Calculated properties

When Al6Ge2Ni [P-62m, No. 189] is calculated with r²SCAN (remark: elastically unstable), the density is 4.25 g/cm³.